DFT results

Compound, Method, Result
"I4/mmm Hf3Te2(001) on Im-3m Mo(100), fit 3", r2SCAN+rVV10, work of interfacial separation 1.79 J/m2; minimum distance across the interface d_min 2.65 Å; contact potential difference 0.171 eV
P63/mmc Mg(0001) on top of Fm-3m Co2FeSi(110), r2SCAN+rVV10, work of interfacial separation 2.37 J/m2; minimum distance across the interface d_min 2.50 Å; contact potential difference -1.03 eV
F-43m InP(110) on P4/nmm LaCuOSe(102), r2SCAN+rVV10, work of interfacial separation 0.824 J/m2; minimum distance across the interface d_min 2.23 Å; interface dipole potential step ΔV 1.06 eV
P-3m1 Cs2PtC2(10-10) on top of R-3c InF3(01-12), r2SCAN+rVV10, work of interfacial separation 0.705 J/m2; minimum distance across the interface d_min 2.89 Å; interface dipole potential step ΔV -4.13 eV